Formula; Space group; Functional; Result
NiAs-type chromium monoantimonide; -; r²SCAN+SOC; "Cr orbital moment for magnetization along the c axis 0.010 μ_B; Cr orbital moment for magnetization along the a axis 0.004 μ_B"
CrRh6Ir; P4/mmm, #123; r²SCAN+SOC; Cr orbital moment for magnetization along the c axis 0.012 μ_B
Ta2Mn3Ni; R-3m, #166; r²SCAN+SOC; "μ_orb of Ta (spins ∥ [0.06 −0.06 1]) -0.006 μ_B; μ_orb of Mn (spins ∥ [0.06 −0.06 1]) -0.007 μ_B; μ_orb of Ta (spins ∥ [1 −1 −0.03]) 0.001 μ_B; μ_orb of Mn (spins ∥ [1 −1 −0.03]) 0.006 μ_B"
Rb2MnSe2; Ibam, #72; r²SCAN+SOC; "Mn orbital moment for magnetization along the a axis 0.016 μ_B; Mn orbital moment for magnetization along the b axis 0.016 μ_B"